Simulation summary

rutile SnO2 in P42/mnm (+1.2% biaxial strain in the (110) plane) was studied in rigid-ion Morse (force field), where its elastic strain energy equals 5.352 meV atom⁻¹ and its half-trace of the in-plane stress tensor (compression negative) equals 5.814 GPa.

rhombohedral As2Te3 (ε = -4.5% along [0001], all other strain components zero) was studied in HSE06+D3(BJ), where its elastic strain energy equals 14.86 meV atom⁻¹ and its stress along the uniaxial loading direction (positive for tension) equals -4.238 GPa.

Within CHGNet 0.3.0 (machine-learned potential), La6SSb3Se2 in C2/m, #12 (+1.5% strain applied along the [010] axis) is found to have an elastic strain energy of 1.610 meV atom⁻¹ and a stress along the uniaxial loading direction (positive for tension) of 1.032 GPa.

Within N12, altaite (PbTe) (+1.5% strain applied along the [110] axis) is found to have an elastic strain energy of 1.021 meV atom⁻¹ and a stress along the uniaxial loading direction (positive for tension) of 0.680 GPa.

Within MACE-MPA-0 (machine-learned potential), cubic Na3Sb in Fm-3m (+1% uniaxial strain along [001], other dimensions held) is found to have an elastic strain energy of 0.199 meV atom⁻¹ and a stress along the uniaxial loading direction (positive for tension) of 0.240 GPa.

Within DFT-r2SCAN, AlAs2In5Sb4 in P3m1, #156 (-1% (0001) biaxial strain) is found to have an elastic strain energy of 2.040 meV atom⁻¹ and a half-trace of the in-plane stress tensor (compression negative) of -1.040 GPa.

Within MACE-MPA-0+D3(BJ) (machine-learned potential), InGaAl2P4 in Cm (-4.5% biaxial strain in the (001) plane) is found to have an elastic strain energy of 37.05 meV atom⁻¹ and a half-trace of the in-plane stress tensor (compression negative) of -6.123 GPa.

2H-CSi (shear strain of +2.4% between the [11-20] and [1-100] directions) was studied in PET-OMAD-S (machine-learned potential), where its elastic strain energy equals 3.457 meV atom⁻¹ and its shear stress equals 4.469 GPa.

CuIn2AsSe2 in I-4m2 (+1.5% biaxial strain in the (001) plane) was studied in DFT-r2SCAN, where its elastic strain energy equals 2.408 meV atom⁻¹ and its half-trace of the in-plane stress tensor (compression negative) equals 0.987 GPa.

Within DFT-r2SCAN, K2HOCl in P21/m (-1% uniaxial strain along [001]) is found to have an elastic strain energy of 0.212 meV atom⁻¹ and a stress along the uniaxial loading direction (positive for tension) of -0.319 GPa.

Within PET-MAD-S 1.6 (machine-learned potential), CsRb2InBr4 in P2/m (+1.2% uniaxial strain along [010]) is found to have an elastic strain energy of 0.295 meV atom⁻¹ and a stress along the uniaxial loading direction (positive for tension) of 0.169 GPa.

Within PET-OMat-S (machine-learned potential), RuNi2Cu in P-6m2 (+0.5% biaxial strain in the (11-20) plane) is found to have an elastic strain energy of 0.586 meV atom⁻¹ and a half-trace of the in-plane stress tensor (compression negative) of 1.560 GPa.